## tetragonal MnPd2Rh5 (I4/mmm, No. 139)
r2SCAN meta-GGA results
DOS(E_F): 1.32 per eV per atom